Simulation summary

[LDA] ordered Hf0.5Zr0.25Ti0.25Se2 [No. 3], two-dimensional crystal, 2 layers thick: ionization energy = 5.8 eV
[SevenNet-0+D3(BJ) (machine-learned potential)] ordered Bi2Te0.5Se2.5 [No. 8]: volume = 29 Å³/atom